Simulation summary

According to DFT (r2SCAN), the Zn_Al defect in intermetallic V2Ir3Al in P4/mmm (1 in 4) has an a of 2.801 Å, a cell parameter along the c axis of 10.40 Å, a ⟨dNN⟩ (dopant site, 12-fold coordination) of 2.676 Å and a volume change per atom of 0.071 %.